HfZrO4 (Pc), Sr on Hf's site next to interstitial H, polar orthorhombic phase, Hf and Zr in alternate (001) planes, charge -1 | r²SCAN (remark: such values missed their lab check) | initial-state O 1s BE shift vs. pristine bulk (one atom, 1.2 Å from defect center) 1.15 eV | initial-state O 1s BE shift vs. pristine bulk (one atom, 2.1 Å from defect center) -0.57 eV | initial-state O 1s BE shift vs. pristine bulk (one atom, 2.3 Å from defect center) -0.53 eV | initial-state O 1s BE shift vs. pristine bulk (one atom, 2.5 Å from defect center) -0.53 eV | oxygen 1s initial-state core-level shift (CLS) in binding energy with respect to the pristine crystal, for the one atom with the lower value among 2 inequivalent types 2.9 Å from the center of the defect -0.69 eV | initial-state O 1s core-level shift (CLS, binding-energy scale) from pristine bulk for one atom in the shell 2.9 Å from the defect center, higher in value of the shell's 2 site classes -0.08 eV
alpha-quartz GeO2, Y_Ge-F_O pair, net charge 0 e | r²SCAN (remark: such values missed their lab check) | initial-state O 1s BE shift vs. pristine bulk (one atom, 3.2 Å from defect center) -0.09 eV | oxygen 1s initial-state core-level shift (CLS) in binding energy with respect to the pristine crystal, for the one atom with the lower value among 2 inequivalent types 3.4 Å from the center of the defect 0.05 eV | initial-state O 1s core-level shift (CLS, binding-energy scale) from pristine bulk for one atom in the shell 3.4 Å from the defect center, higher in value of the shell's 2 site classes 0.47 eV | oxygen 1s initial-state core-level shift (CLS) in binding energy with respect to the pristine crystal, for the one atom with the lower value among 2 inequivalent types 3.6 Å from the center of the defect 0.23 eV | initial-state O 1s core-level shift (CLS, binding-energy scale) from pristine bulk for one atom in the shell 3.6 Å from the defect center, higher in value of the shell's 2 site classes 0.51 eV | initial-state Ge 2p BE shift vs. pristine bulk (one atom, 3.6 Å from defect center) -0.50 eV
hexagonal La2O3 (P-3m1), Al on La's site next to N on O's site, charge -1, on the O site with 4 La at 2.37 to 2.45 Å | r²SCAN (remark: such values missed their lab check) | initial-state O 1s BE shift vs. pristine bulk (one atom, 4.3 Å from defect center) -0.41 eV
β-Ga2O3 (No. 12), O_i-Ti_Ga pair, charge state -1, at the Ga site coordinated by 6 O at 1.94–2.07 Å | r²SCAN (remark: such values missed their lab check) | initial-state O 1s BE shift vs. pristine bulk (one atom, 1.0 Å from defect center) -1.67 eV | initial-state O 1s core-level shift (CLS) in binding energy vs. pristine bulk, mean over 2 atoms 1.9 Å from the defect centre -0.86 eV | initial-state O 1s BE shift vs. pristine bulk (one atom, 2.3 Å from defect center) -0.12 eV | initial-state O 1s BE shift vs. pristine bulk (one atom, 2.5 Å from defect center) -0.18 eV | initial-state O 1s BE shift vs. pristine bulk (one atom, 2.8 Å from defect center) -0.97 eV | initial-state O 1s BE shift vs. pristine bulk (one atom, 3.0 Å from defect center) -0.61 eV
baddeleyite-type HfO2, Zr_Hf-Lu_Hf pair, net charge -1 e | r²SCAN (remark: such values missed their lab check) | initial-state O 1s BE shift vs. pristine bulk (one atom, 0.7 Å from defect center) -0.49 eV | initial-state O 1s BE shift vs. pristine bulk (one atom, 2.4 Å from defect center) -0.44 eV | oxygen 1s initial-state core-level shift (CLS) in binding energy with respect to the pristine crystal, for the one atom with the lower value among 2 inequivalent types 2.5 Å from the center of the defect -0.48 eV | initial-state O 1s core-level shift (CLS, binding-energy scale) from pristine bulk for one atom in the shell 2.5 Å from the defect center, higher in value of the shell's 2 site classes -0.18 eV | initial-state O 1s core-level shift (CLS) in binding energy vs. pristine bulk, mean over 2 atoms 2.9 Å from the defect centre -0.16 eV | oxygen 1s initial-state core-level shift (CLS) in binding energy with respect to the pristine crystal, for the one atom with the lower value among 2 inequivalent types 3.0 Å from the center of the defect -0.39 eV
antiferrodistortive TiSrO3, V_O-Al_Ti pair, +1 charge state, O site with O–Ti 1.96 Å ×2 and O–Sr 2.76 Å ×4 | r²SCAN (remark: such values missed their lab check) | initial-state O 1s core-level shift (CLS) in binding energy vs. pristine bulk, mean over 4 atoms 2.0 Å from the defect centre -0.08 eV | initial-state O 1s BE shift vs. pristine bulk (one atom, 2.9 Å from defect center) -0.03 eV | O 1s BE(defective) − BE(pristine), initial state only, 3-atom mean for the lower-valued of 2 kinds of site at 3.4 Å from the defect centre 0.07 eV | initial-state O 1s core-level shift (CLS, binding-energy scale) from pristine bulk for one atom in the shell 3.4 Å from the defect center, higher in value of the shell's 2 site classes 0.11 eV | initial-state O 1s BE shift vs. pristine bulk (one atom, 4.7 Å from defect center) 0.18 eV | initial-state O 1s BE shift vs. pristine bulk (one atom, 5.0 Å from defect center) 0.70 eV
alpha-Al2O3, Ga_Al-Ga_Al pair, net charge 0 e | r²SCAN (remark: such values missed their lab check) | initial-state O 1s core-level shift (CLS) in binding energy vs. pristine bulk, mean over 3 atoms 1.5 Å from the defect centre 0.03 eV | initial-state O 1s core-level shift (CLS) in binding energy vs. pristine bulk, mean over 6 atoms 2.8 Å from the defect centre 0.18 eV
baddeleyite (ZrO2), H_i-Ta_Zr pair, net charge 0 e | r²SCAN (remark: such values missed their lab check) | oxygen 1s initial-state core-level shift (CLS) in binding energy with respect to the pristine crystal, for the one atom with the lower value among 2 inequivalent types 1.9 Å from the center of the defect 0.09 eV | initial-state O 1s core-level shift (CLS, binding-energy scale) from pristine bulk for one atom in the shell 1.9 Å from the defect center, higher in value of the shell's 2 site classes 0.25 eV | initial-state O 1s BE shift vs. pristine bulk (one atom, 2.0 Å from defect center) 0.40 eV | initial-state O 1s BE shift vs. pristine bulk (one atom, 2.1 Å from defect center) 0.01 eV | initial-state O 1s BE shift vs. pristine bulk (one atom, 2.8 Å from defect center) 0.06 eV | initial-state O 1s BE shift vs. pristine bulk (one atom, 2.9 Å from defect center) 0.00 eV
alpha-SnO (P4/nmm), F on O's site next to In on Sn's site, charge 0 | r²SCAN (remark: such values missed their lab check) | initial-state O 1s BE shift vs. pristine bulk (one atom, 2.2 Å from defect center) -0.18 eV | initial-state O 1s BE shift vs. pristine bulk (one atom, 2.3 Å from defect center) -0.15 eV | initial-state O 1s BE shift vs. pristine bulk (one atom, 2.9 Å from defect center) -0.15 eV | initial-state O 1s core-level shift (CLS) in binding energy vs. pristine bulk, mean over 2 atoms 3.5 Å from the defect centre 0.07 eV | initial-state O 1s BE shift vs. pristine bulk (one atom, 4.8 Å from defect center) 0.14 eV
MgO (Fm-3m), Al on Mg's site next to Li on Mg's site, charge 0 | r²SCAN (remark: such values missed their lab check) | initial-state O 1s core-level shift (CLS) in binding energy vs. pristine bulk, mean over 2 atoms 1.4 Å from the defect centre 0.09 eV | initial-state O 1s core-level shift (CLS) in binding energy vs. pristine bulk, mean over 2 atoms 2.5 Å from the defect centre 0.43 eV | initial-state O 1s core-level shift (CLS) in binding energy vs. pristine bulk, mean over 2 atoms 2.6 Å from the defect centre -0.45 eV | initial-state O 1s BE shift vs. pristine bulk (one atom, 3.2 Å from defect center) 0.38 eV | O 1s BE(defective) − BE(pristine), initial state only, 2-atom mean for the lower-valued of 2 kinds of site at 3.3 Å from the defect centre -0.41 eV | initial-state O 1s core-level shift (CLS, binding-energy scale) from pristine bulk for one atom in the shell 3.3 Å from the defect center, higher in value of the shell's 2 site classes 0.39 eV
rutile TiO2 (P42/mnm), Mg on Ti's site next to interstitial H, charge -1 | r²SCAN (remark: such values missed their lab check) | initial-state O 1s BE shift vs. pristine bulk (one atom, 1.1 Å from defect center) 0.39 eV | initial-state O 1s BE shift vs. pristine bulk (one atom, 1.8 Å from defect center) -0.23 eV | initial-state O 1s BE shift vs. pristine bulk (one atom, 2.2 Å from defect center) -0.32 eV | initial-state O 1s BE shift vs. pristine bulk (one atom, 2.5 Å from defect center) -0.32 eV | initial-state O 1s BE shift vs. pristine bulk (one atom, 2.7 Å from defect center) -0.06 eV | oxygen 1s initial-state core-level shift (CLS) in binding energy with respect to the pristine crystal, for the one atom with the lower value among 2 inequivalent types 2.8 Å from the center of the defect -0.19 eV
cubic Y2O3, V_O-Al_Y pair, charge state 0, at the Y site coordinated by 6 O at 2.25–2.33 Å | r²SCAN (remark: such values missed their lab check) | initial-state O 1s BE shift vs. pristine bulk (one atom, 2.4 Å from defect center) 0.17 eV | initial-state O 1s BE shift vs. pristine bulk (one atom, 2.6 Å from defect center) 0.17 eV | initial-state O 1s core-level shift (CLS) in binding energy vs. pristine bulk, mean over 2 atoms 2.7 Å from the defect centre -0.41 eV | initial-state O 1s BE shift vs. pristine bulk (one atom, 2.8 Å from defect center) 0.17 eV | initial-state O 1s BE shift vs. pristine bulk (one atom, 3.4 Å from defect center) 0.06 eV | initial-state O 1s BE shift vs. pristine bulk (one atom, 3.5 Å from defect center) 0.09 eV
zircon-type HfSiO4, Y_Hf-P_Si pair, net charge 0 e | r²SCAN (remark: such values missed their lab check) | initial-state O 1s core-level shift (CLS) in binding energy vs. pristine bulk, mean over 2 atoms 1.3 Å from the defect centre 0.68 eV | initial-state O 1s core-level shift (CLS) in binding energy vs. pristine bulk, mean over 2 atoms 2.4 Å from the defect centre -0.48 eV | initial-state O 1s core-level shift (CLS) in binding energy vs. pristine bulk, mean over 2 atoms 2.8 Å from the defect centre 0.92 eV | initial-state O 1s core-level shift (CLS) in binding energy vs. pristine bulk, mean over 2 atoms 2.9 Å from the defect centre -0.40 eV | initial-state O 1s core-level shift (CLS) in binding energy vs. pristine bulk, mean over 2 atoms 3.7 Å from the defect centre -0.36 eV | initial-state Si 2p BE shift vs. pristine bulk (one atom, 4.5 Å from defect center) -0.25 eV